First-principles data

Crystal, Symmetry, Functional, Computed band gap [eV]
InB3Sb2As2, R3m, r²SCAN, 0.0